## HI (Pnma)
PET-OMat-S+D3(BJ) (machine-learned potential) results
heat of formation: -0.23 eV atom⁻¹

## TiNbCo5Al (Pmm2)
DFT (PBEsol) results
heat of formation: -0.35 eV atom⁻¹